Calculations on the (001) surface of SrSiO3 (P-1) with band alignment in G0W0 (on r²SCAN's bands) yield a G0W0 ionization potential of the most stable surface of 7.88 eV and an EA (G0W0) of 0.26 eV.
With G₀W₀@r²SCAN, with the vacuum from r²SCAN, we obtain for the (310) surface of yttrium zirconium oxide (Y2ZrO5) (C2/c) a G0W0 ionization potential of the most stable surface of 7.77 eV and an EA (G0W0, most stable surface) of 2.39 eV.
With band alignment in G0W0 (on r²SCAN's bands), we obtain for the (100) surface of barium bismuth oxide (Ba2Bi2O5) (P21/c) a G0W0 ionization potential of the most stable surface of 5.79 eV and an EA (G0W0, most stable surface) of 2.58 eV.
Experimentally, Al2O3 (phase not stated) has an electron affinity of 1.35 eV. Calculations on the (010) surface of aluminum oxide (Al2O3) (Cc) with band alignment in G0W0 (on r²SCAN's bands) yield a G0W0 ionization potential of the most stable surface of 11.04 eV and an EA (G0W0, most stable surface) of 3.63 eV.